DFT results

At the PBE level, GaP (gallium phosphide) (P63mc) (on the lattice of GaAs) shows a lowest optical phonon at the zone centre (negative if imaginary) of 82.75 cm⁻¹.

At the PBE level, KLaMgMoO6 (F-43m) shows a lowest optical phonon at the zone centre (negative if imaginary) of -190.2 cm⁻¹.